First-principles data

Formula  Symmetry  Case  Method  Result
AlLuTa2O8  P2, #3  -  PBEsol  hole effective mass mh* harmonically averaged over directions 1.629 m_0
MnCo2Pd5  Pm, #6  -  MACE-MPA-0 (machine-learned potential)  bulk modulus B0 154 GPa
Mg6SSe4Te  P3m1, #156  -  PET-OMat-S (machine-learned potential)  formation energy -1.20 eV/atom
In4AsSb3  P-4m2  at 1 GPa  PBE  computed band gap 0.00 eV